Calculated properties

crystal; space group; case; functional; result
ordered Sn0.5Ge0.5O2; Cmmm, no. 65; applied [100]–[001] shear of +2.25%; PBE; "E_strained − E_unstrained 2.211 meV/atom; shear stress component 2.714 GPa"
ordered Mg0.5Zn0.5Sc2Se4; F-43m, no. 216; -; PBEsol; volume per atom 23.7 A^3/atom